Calculated properties

rev-vdW-DF2 predicts that CH$_2$NH on the Si-terminated PtSi(011) surface (axes b < a < c) (remark: this method missed its lab check on binding energies) has a harmonic Gibbs free energy of adsorption at 10 Pa and 200 °C of -0.71 eV, a harmonic Gibbs free energy of adsorption at 10 Pa and 300 °C of -0.45 eV and a harmonic Gibbs free energy of adsorption at 10 Pa and 400 °C of -0.19 eV.

rev-vdW-DF2 gives CH2CCH2 adsorbed on Al-terminated θ-CuAl2(001) (remark: this method missed its lab check on binding energies) a harmonic Gibbs free energy of adsorption at 10 Pa and 200 °C of -0.80 eV, a harmonic Gibbs free energy of adsorption at 10 Pa and 300 °C of -0.53 eV and a harmonic Gibbs free energy of adsorption at 10 Pa and 400 °C of -0.26 eV.

rev-vdW-DF2 gives AlH(CH3)2 adsorbed on Al-terminated γ-TiAl(110) (remark: this method missed its lab check on binding energies) a harmonic Gibbs free energy of adsorption at 10 Pa and 200 °C of -0.23 eV, a harmonic Gibbs free energy of adsorption at 10 Pa and 300 °C of 0.05 eV and a harmonic Gibbs free energy of adsorption at 10 Pa and 400 °C of 0.32 eV.

r2SCAN+rVV10//rev-vdW-DF2 gives H$_2$_ads on tungsten (110) (remark: the same calculation in rev-vdW-DF2 missed its lab check on binding energies) a harmonic Gibbs free energy of adsorption at 10 Pa and 200 °C of 0.38 eV, a harmonic Gibbs free energy of adsorption at 10 Pa and 300 °C of 0.57 eV and a harmonic Gibbs free energy of adsorption at 10 Pa and 400 °C of 0.76 eV.

optB88-vdW//rev-vdW-DF2 gives atomic I adsorbed on Hf/N-terminated HfN(100) (remark: the same calculation in rev-vdW-DF2 missed its lab check on binding energies; the program warned about an electronic state) a harmonic Gibbs free energy of adsorption at 10 Pa and 200 °C of -2.83 eV, a harmonic Gibbs free energy of adsorption at 10 Pa and 300 °C of -2.63 eV and a harmonic Gibbs free energy of adsorption at 10 Pa and 400 °C of -2.42 eV.

optB88-vdW//rev-vdW-DF2 predicts that BH3 adsorbed on Mo(111) (remark: the same calculation in rev-vdW-DF2 missed its lab check on binding energies) has a harmonic Gibbs free energy of adsorption at 10 Pa and 200 °C of -1.47 eV, a harmonic Gibbs free energy of adsorption at 10 Pa and 300 °C of -1.22 eV and a harmonic Gibbs free energy of adsorption at 10 Pa and 400 °C of -0.98 eV.

r2SCAN+rVV10//rev-vdW-DF2 predicts that CHCCHO_ads on copper (111) (remark: the same calculation in rev-vdW-DF2 missed its lab check on binding energies) has a harmonic Gibbs free energy of adsorption at 10 Pa and 200 °C of -0.93 eV, a harmonic Gibbs free energy of adsorption at 10 Pa and 300 °C of -0.65 eV and a harmonic Gibbs free energy of adsorption at 10 Pa and 400 °C of -0.36 eV.

r2SCAN+rVV10//rev-vdW-DF2 gives Al(MeCp) adsorbed on Al/Sc-terminated Al3Sc(111) (remark: the same calculation in rev-vdW-DF2 missed its lab check on binding energies) a harmonic Gibbs free energy of adsorption at 10 Pa and 200 °C of -0.96 eV, a harmonic Gibbs free energy of adsorption at 10 Pa and 300 °C of -0.70 eV and a harmonic Gibbs free energy of adsorption at 10 Pa and 400 °C of -0.45 eV.